Simulation summary

With DFT (r2SCAN), we obtain for rhombohedral Tm6ReO12 in R-3, rhombohedral (remark: 4f moments left out; the magnetic order is undecided) a largest atomic moment of 0.46 μB, a magnetisation of 0.05 T and a lead of parallel spins over the best other order of 0.0 meV per magnetic atom. With r²SCAN+rVV10, we obtain for BaCuSb in P63/mmc a volume of 28.7 Å³/atom. With r²SCAN+rVV10, we obtain for orthorhombic TlSi3As3 in Pbam, orthorhombic a volume of 24.5 Å³/atom. With DFT (PBE), we obtain for the (001) surface of CsCu2Se2 in I4/mmm a work function of 1.67 eV. Calculations on the (11-20) face of trigonal CuZnS2 in P3m1, trigonal with DFT (r2SCAN) yield a surface energy of 0.55 J/m2. With hybrid DFT (HSE06), we obtain for cubic ordered Na0.25Li0.75I in Pm-3m, cubic a volume of 28.9 Å³/atom. Calculations on ZnTe, doped with 10^20.7 cm⁻³ Li and 10^20.6 cm⁻³ Al, grown at 1000 °C with anion share 0.4 with VASP (PBEsol with hybrid band edges) yield a log10 of the holes per cm³ of 17.43, a log10 of the solubility per cm³ of 21.17 and a supersaturation of -0.127 eV. With DFT (r2SCAN), we obtain for the (0001) face of trigonal ordered Rb0.5K0.5AlGe in P-3m1, trigonal (another cut) (remark: may be polar) a surface energy of 0.69 J/m2.